[r²SCAN+U] tetragonal strontium copper borate (SrCu2(BO3)2) (I-42m, No. 121): crystal density = 4.09 g/cc, decomposition energy ΔEd (compound minus competing phases) = 23 meV/atom; vs experimental value: density 4.1 g/cm³ (tetragonal)
[r2SCAN] Ca2InGaON2 (Pnma): atomic volume = 14.6 Å^3/atom
[r2SCAN] orthorhombic BaMnSc2S5 (Amm2, No. 38): net spin moment = 0.00 μB/atom
[r2SCAN] PrZn3WN5 (P213) (remark: 4f moments left out): net spin moment = 0.00 μB/atom
[r²SCAN+U] orthorhombic NiV2O5 (Amm2, No. 38): atomic volume = 11.5 Å^3/atom
[HSE06] monoclinic Y2NiSiO6 (P2_1/c, No. 14): calculated bandgap = 5.39 eV
[r2SCAN] cubic PtGeF6 (Fm-3m, No. 225), (111)-oriented surface (remark: perhaps lowered by a distortion): E_surf = 0.25 J m⁻²
[r2SCAN] orthorhombic TaNb7Mn16Sn8 (Pmm2, No. 25): formation energy from the elements = -0.12 eV/atom